Within optB86b-vdW, monoclinic Ba-Au-Bi compound BaAu$_{2}$Bi$_{2}$ [P2$_{1}$/m, no. 11] is found to have a density of states N(E) averaged over approximately E$_{F}$ ± 0.2 eV of 0.329 states/eV per atom.